Calculated properties

According to ωB97M-V without VV10//ωB97X-D3(BJ), gaseous PH2Ph (name: phenylphosphine) (remark: not checked against measurements) has an isotropic static electronic polarizability of 14.5 Å3. According to transition-state theory on RPBE with r2SCAN+rVV10's prefactor, a single Rh adatom on the Ta(100) surface (remark: the same calculation in r2SCAN+rVV10 missed its lab check on barriers; the prefactor is assumed, and may be tenfold off) has an exchange rate per path with a surface atom at 25 °C of 1.2e-24 s⁻¹, an exchange rate per path with a surface atom at 100 °C of 2.4e-17 s⁻¹, an exchange rate per path with a surface atom at 250 °C of 5.1e-09 s⁻¹ and an exchange rate per path with a surface atom at 400 °C of 0.00021 s⁻¹. At the RPBE level, Ni_Rh at the Σ3 (111)[1-10] STGB in CsCl-type RhAl (one solute per 0.61 nm² of boundary area) (remark: not checked against measurements) shows a solute segregation energy to the energetically preferred site from a substitutional site in bulk RhAl (negative if bound) of -0.18 eV. At the HSE06 on r2SCAN geometries level, an O atom (bonded to 1 Ga and 2 Zn at 1.77 to 1.95 Å) in a-InGaZnO4 (low density, 5.24 g/cc) (pristine structure from quench run 7) (remark: such values missed their lab check; a learned potential made the glass) shows a ¹⁷O QCC (C_Q) of 4.89 MHz. At the rev-vdW-DF2 level, Al-terminated Al3Ti(110) with one Ti atom 1.3 Å below the surface replaced by Hf (remark: this method missed its lab check on pure metals) shows an E_f(Hf_Ti) with respect to solid Hf and Ti of 0.11 eV. At the HSE06 on r2SCAN geometries level, an O atom (bonded to 2 In and 2 Zn; 3.96 Å from the defect) at interstitial H (charge -1; as a hydroxyl; nearest metals Zn at 2.4 Å, In at 2.6 Å, Zn at 2.6 Å, In at 2.7 Å and Zn at 2.9 Å) in amorphous In-Ga-Zn oxide (In:Ga:Zn = 5:1:3) (remark: such values missed their lab check; a learned potential made the glass; it may ionize in a larger cell; metals trap two of the electrons, and in HSE06 such forms are almost never as stable as charge +1; includes a lasting rearrangement of the glass) shows a ¹⁷O QCC (C_Q) of 3.11 MHz. According to DD-PBE0 on HSE06 geometries, Fe on Ga's site in wurtzite GaN in P63mc (charge 0, spin 5/2, about C3v symmetry, nucleus: Ga with 4 N at 1.95 to 1.96 Å, 5.19 Å from the atom with the most spin) has a ⁶⁹Ga quadrupolar coupling constant CQ of 2.59 MHz and a spin density integrated over the atom's Voronoi cell of 0.000 electrons. According to r2SCAN meta-GGA, a Zn atom (neighbours O at 1.87, 1.96 and 1.98 Å; nearest metal Zn at 2.86 Å; 1.7 Å from the defect) with the most spin in its sphere at an O vacancy (charge +1; the missing O was bonded to 1 Ga and 3 Zn; nearest metals Zn at 1.7 Å, Zn at 1.9 Å, Zn at 2.2 Å, Zn at 2.9 Å and Ga at 2.9 Å) in non-crystalline In–Ga–Zn oxide with [In]:[Ga]:[Zn] = 1:3:6 (remark: not checked against measurements; a learned potential made the glass; the isotropic part lacks core polarization; this form is never the stable one in HSE06) has a Fermi contact term a_iso for ⁶⁷Zn of 168 MHz, a smallest-magnitude principal value of the ⁶⁷Zn hyperfine tensor of 158 MHz, a zinc-67 principal hyperfine parameter A of intermediate magnitude of 161 MHz and a principal ⁶⁷Zn hyperfine coupling constant of largest magnitude of 184 MHz. According to r2SCAN + a Boltzmann size-effect model, Li2PdAl in F-43m ((111) top surface, current in that plane and perpendicular to [10-1], single crystal with fully diffuse surfaces) (remark: not checked against measurements; its bulk resistivity comes from a calculation that missed its lab check) has a square-wire resistivity at 295 K and 5 nm linewidth of 22.9 μΩ·cm, a square-wire resistivity at 295 K and 10 nm linewidth of 15.1 μΩ·cm and a square-wire resistivity at 295 K and 20 nm linewidth of 11.1 μΩ·cm. At the r2SCAN+rVV10 level, the reaction Y* + 3 F* + 2 H(Me2amd)(g) → Y vacancy + YF(Me2amd)2(g) + 2 HF(g) (Me2amd = N,N'-dimethylacetamidinate) at a top Y atom (originally bonded to 8 F) on YF3(010) facet (1.66 nm² slab cell) (remark: this method missed its lab check on which materials etch) shows a net reaction energy per atom removed of 6.99 eV. At the HSE06 on r2SCAN geometries level, an O atom (bonded to 3 Ga; 2.91 Å from the defect) at interstitial H (charge +1; as a hydroxyl; nearest metals Ga at 2.4 Å, Zn at 2.4 Å, Ga at 2.6 Å, Ga at 3.1 Å and Ga at 3.2 Å) in amorphous Ga-Zn-O with Ga:Zn = 5:1 (remark: such values missed their lab check; a learned potential made the glass) shows a ¹⁷O QCC (C_Q) of 6.09 MHz. According to RPBE//rev-vdW-DF2, the loss of one H atom from adsorbed CH3C(CH)OH to the Ir(111) surface, leaving CH3C(CH)O* and H* (remark: not checked against measurements) has a reaction energy with each species adsorbed separately of -0.68 eV. According to RPBE//rev-vdW-DF2, O3 on acac-precovered Ru(0001) (1.9 acac/nm²) (1.59 nm² cell, acac: acetylacetonate) (remark: the same calculation in rev-vdW-DF2 missed its lab check on clean surfaces; includes a transfer of charge that depends on the cell, and is probably overstated; an adsorbed state may be short-lived; only a state on top of the layer, and a chemisorbed one may have been missed; it may split as it lands) has an adsorption energy ΔE_ads (exothermic negative) of -0.39 eV. At the DFT-LDA level, hexagonal AlN (layered, sheets fixed flat) with an average La cation-site occupancy of 16.7% and the dopants in successively filled adjacent layers perpendicular to c (unstrained Al40La8N48 supercell) (remark: not checked against measurements) shows a relative energy with respect to the wurtzite phase of 344.4 meV per formula unit. At the rev-vdW-DF2 level, H2 on Al-precovered (7.4 nm⁻²), Al-terminated RuAl(100) (slab cell with a surface area of 1.07 nm²) (remark: a stray imaginary mode, so a lower structure may lie near) shows a net adsorbate charge (Bader partitioning of the electron density) of -0.02 e, a change in work function due to adsorption of -0.03 eV and a harmonic ν_max of the adsorbate of 4228 cm-1. According to r2SCAN meta-GGA, a triply O-backbonded Ge dangling bond near the interface of nitrogen-incorporated GeO2 on Ge(001) (z = 5.1 Å into amorphous GeO2, with z = 0 at interface 1) (remark: one site in one model; the same calculation in HSE06 missed its lab check) has an E(0/-1) − EV, with EV of Ge of 0.15 eV. According to HSE06 + Boltzmann transport with a constant mean free path, rhombohedral Pd7P3 in No. 148 (r2SCAN-optimized geometry) (remark: the same calculation in r2SCAN missed its lab check; the mean Hall coefficient's sign depends on the scattering that is assumed) has a weak-field ordinary Hall coefficient at 295 K with the magnetic field along the a axis of 1.02 ×10⁻¹⁰ m³/C, a low-field ordinary Hall coefficient RH at 295 K for B ∥ c of 4.77 ×10⁻¹⁰ m³/C and an ordinary RH at 295 K (low-field limit, directional average, negative if electron-like) of 2.27 ×10⁻¹⁰ m³/C. According to HSE06 on r2SCAN geometries, a Zn atom (bonded to 4 O at 1.94 to 2.05 Å) in non-crystalline In–Ga–Zn oxide with [In]:[Ga]:[Zn] = 2:3:1 (pristine structure from quench run 1) (remark: such values missed their lab check; a learned potential made the glass) has a zinc-67 quadrupolar coupling C_Q of 30.6 MHz. According to HSE06 on r2SCAN geometries, an O atom (bonded to 3 In and 1 Zn; 3.14 Å from the defect) at an O vacancy holding two H (charge +2; as one H on metal and a hydroxyl; the missing O was bonded to 3 In; nearest metals In at 2.0 Å, In at 2.2 Å, In at 2.2 Å, Ga at 3.0 Å and Zn at 3.1 Å) in amorphous In-Ga-Zn oxide (In:Ga:Zn = 4:2:3) (remark: such values missed their lab check; a learned potential made the glass) has a ¹⁷O QCC (C_Q) of -3.95 MHz. At the LAK on r2SCAN+rVV10 geometries level, MoSe2 (2H polytype, P63/mmc) containing 3.2×10²⁰ V atoms per cm³ on 2% of its Mo lattice sites (layered bulk, periodic dopants (q = 0), undoped r2SCAN+rVV10 cell, w/o SOC) (remark: not checked against measurements) shows an εv − εF for the undoped host with a jellium background at matched hole concentration of 0.182 eV. At the HISS level, interstitial C in beta-Ga2O3 in C2/m (net spin 1 μB at charge -1 and 0 μB at charge -2) (remark: such barriers missed their lab check, and real ones can be far lower) shows a classical e⁻ capture barrier (CCD curve crossing, q_initial = -1) of 0.03 eV and a Marcus barrier height for electron trapping at the defect with charge -1 of 0.03 eV. At the LC-ωPBE-D3(BJ)/SMD//B3LYP-D4 with no outer waters level, the aqueous conversion of [Hf(CH3O3S)(OH)3(H2O)2] (distorted octahedral, singlet, ligand bound by 1 sulfuryl O) to [Hf(CH3O3S)(OH)3(H2O)3] (capped octahedral, singlet, ligand bound by 1 sulfuryl O) (balanced by liquid water; ligand, in any protonation state: methanesulfonate) (remark: not checked against measurements) shows a ΔG°(25 °C) of 28.7 kJ mol⁻¹. According to DFT (PBEsol), a fluorine interstitial in germanium (in the q = -1 charge state) (remark: the host's gap nearly or wholly closes in this functional) has an isotropic on-site force constant of F of 2.5 eV/Å². At the r2SCAN+rVV10 with HSE06 band edges level, a boron interstitial in tellurium-I (remark: an unsure finite-size correction; a lower state may be missing; a charge may not be stable; this method missed its lab check on levels) shows a zero-phonon energy for hole capture at a centre of charge 0 of 0.34 eV, a lattice reorganization energy λ (h⁺ capture, initial q = 0) of 0.09 eV and a full width at half maximum of the emission band at 300 K for hole capture at charge 0 of 0.16 eV.